First-principles data

Ir(cyclo[CCHCHCHCH])(CH2CHCHCH2) adsorbed on Ir(211) | RPBE//rev-vdW-DF2 (remark: the same calculation in rev-vdW-DF2 missed its lab check) | formation energy referenced to solid Ir and gas-phase CH4 and H2: 9.02 eV
one F atom replacing one O atom in a-InGaZnO4, O site with bonds to Ga (1.83, 1.85 Å) and Zn (1.96 Å) before defect formation, εF at the CBM, μ = ½E(F2) and ½E(O2) | HSE06 (relaxed in HSE06) (remark: a learned potential made the glass; not checked against measurements; one site in one model; the ion has left its site, so it's more like an interstitial near a neutral vacancy) | formation energy of the defect in the -1 charge state: 0.92 eV
Mo(321) with adsorbed CH3C(O)2CHC(CH3)O | r2SCAN+rVV10//rev-vdW-DF2 (remark: the same calculation in rev-vdW-DF2 missed its lab check; some starts fell apart, so it may be short-lived) | E_f [CH4(g)/H2O(g)/H2(g) reference]: 1.65 eV
interstitial oxygen in amorphous indium zinc oxide (In:Zn = 1:2), at a site where it rests at charge 0 as a peroxide ion, with O bonded to Zn at 2.00 Å, Zn at 2.07 Å, In at 2.24 Å, and O bonded to In at 2.19 Å, In at 2.51 Å, Fermi level at the conduction band minimum, against ½O2 | HSE06 (relaxed in HSE06) (remark: a learned potential made the glass; not checked against measurements, and a related check on crystals missed; one site in one model; a lower form of another sort isn't counted) | formation energy of the defect in the -1 charge state: 0.56 eV
N on O's site in amorphous In-Ga-Zn oxide (In:Ga:Zn = 3:2:1), at an O site originally bonded to Ga at 1.88 Å, Ga at 1.89 Å, In at 2.25 Å, In at 2.29 Å, Fermi level at the conduction band minimum, against ½N2 and ½O2 | DD-PBE0 (remark: a learned potential made the glass; not checked against measurements, and a related check on crystals missed; one site in one model) | formation energy of the defect in the +1 charge state: 5.94 eV | formation energy of the defect in the -1 charge state: 3.53 eV
Rh(211) with adsorbed NH2N | rev-vdW-DF2 (remark: this method missed its lab check) | formation energy w.r.t. NH3(g) + H2(g): 0.86 eV
N dopant at the O site of amorphous In-Ga-O with cation ratio In:Ga = 1:2, O site originally coordinated by three Ga (1.90, 1.90, 1.97 Å) and one In (2.54 Å), EF at the CBM, referenced to ½N2 and ½O2 | r2SCAN (remark: a learned potential made the glass; not checked against measurements, and a related check on crystals missed; one site in one model) | formation energy of the defect in the +1 charge state: 5.79 eV | formation energy of the defect in the -1 charge state: 3.20 eV
H interstitial defect in the vicinity of the monoclinic ZrO2(001)/a-SiO2 interface, 6.3 Å into the amorphous SiO2 from interface 1, bonded to 1 O at charge +1, bonded to 1 Si at charge -1, Fermi level at the VBM of monoclinic ZrO2, against H2 molecules | HISS (remark: one site in one model; its depth differs with its charge; not checked against measurements) | formation energy, charge state -1: 6.42 eV
oxygen vacancy in amorphous In–Ga–Zn–O (In:Ga:Zn = 4:1:1), mean over sites, EF = E_CBM, vs. ½O2 | HISS (remark: a learned potential made the glass; not checked against measurements) | formation energy of the defect in the +2 charge state: 3.69 eV
atomic H adsorbed on Ru(0001) precovered with 3.9 O per nm², 1.02 nm² cell | r2SCAN+rVV10//rev-vdW-DF2 (remark: the same calculation in rev-vdW-DF2 missed its lab check on clean surfaces) | energy of formation from H2(g): -0.44 eV | ΔΔE_ads vs. clean surface (positive = weaker binding): 0.29 eV
interstitial H2O (molecular or as 2 OH) in a-In-Ga-Zn-O with In:Ga:Zn = 5:1:6, at a site beside a void where it rests at charge 0 as two hydroxyls, with O bonded to Zn at 1.99 Å, In at 2.30 Å, In at 2.47 Å, and O bonded to Zn at 2.01 Å, Zn at 2.03 Å, In at 2.16 Å, Fermi level at the conduction band minimum, against water vapour | DD-PBE0 (remark: a learned potential made the glass; not checked against measurements, and a related check on crystals missed; without dispersion; one site in one model) | formation energy of the defect in the 0 charge state: -1.10 eV
interstitial H atom in the vicinity of the a-Al2O3/a-InGaZnO4 interface, within amorphous InGaZnO4, 0.5 Å off interface 1, attached to 1 O in charge state q = +1, to 1 Ga and 1 Zn in charge state q = -1, electron chemical potential at the VBM of a-InGaZnO4, H2 molecules as reference | HISS (remark: one site in one model; not checked against measurements) | formation energy, charge state +1: -4.30 eV | formation energy, charge state 0: 2.39 eV | formation energy, charge state -1: 4.79 eV
+2 charge state of the peroxide created when holes self-trap in amorphous 1:3:2 In-Ga-Zn oxide, EF at the conduction band minimum, pristine-film reference, on atoms within a few Å of an O site with states at the VBM (original first shell: 1 Ga at 1.82 Å, 2 Zn at 1.91 and 2.07 Å) | r2SCAN (remark: a learned potential made the glass; not checked against measurements, and a related check on crystals missed; one site in one model; the holes would rather be in the valence band) | formation energy of the defect in the +2 charge state: 3.85 eV
Ni(111) with adsorbed CH2CNC | RPBE//rev-vdW-DF2 (remark: the same calculation in rev-vdW-DF2 missed its lab check) | E_f [CH4(g)/NH3(g)/H2(g) reference]: 6.20 eV
amorphous indium gallium zinc oxide (In:Ga:Zn = 3:1:2 in atomic ratio) with interstitial fluorine, mean over sites, EF = E_CBM, vs. ½F2 | r2SCAN (remark: a learned potential made the glass; not checked against measurements) | formation energy of the defect in the -1 charge state: -3.02 eV
SiClF* on Si-terminated PtSi(011) (setting with b < a < c) | RPBE//rev-vdW-DF2 (remark: the same calculation in rev-vdW-DF2 missed its lab check) | E_f (vs. HF(g), SiH4(g), HCl(g), H2(g)): -1.90 eV